NbWMoS₆ in Cm; r2SCAN+rVV10; volume 18.4 Å3/atom
HfMoSi₂C₄ in P3m1, -1% (0001) biaxial strain; DFT (PBEsol); volume 12.0 Å3/atom